First-principles data

Pt substituting for Zn (PtZn) in ZnO (charge +1, spin 1/2, about Cs symmetry, nucleus: Zn with 4 O at 1.95 to 2.03 Å, 3.07 Å from the atom with the most spin) was studied in r2SCAN on HSE06 geometries (remark: rough, as it's sensitive to the k-mesh; the isotropic part lacks core polarization), where its isotropic part of the zinc-67 hyperfine coupling equals -5.28 MHz and its ⁶⁷Zn dipolar hyperfine coupling T (A∥ = a_iso + 2T) equals 0.25 MHz.
Within r2SCAN on HSE06 geometries, Cr on Ga's site in InGaZnO4 (space group P2/m) (Ga and Zn ordered in rows, charge +2, spin 1/2, about Cs symmetry, nucleus: Zn with 4 O at 1.95 to 2.02 Å, 3.31 Å from the atom with the most spin, mean of 2 alike) (remark: the isotropic part lacks core polarization) is found to have an isotropic part of the zinc-67 hyperfine coupling of 4.13 MHz and a ⁶⁷Zn dipolar hyperfine coupling T (A∥ = a_iso + 2T) of 0.23 MHz.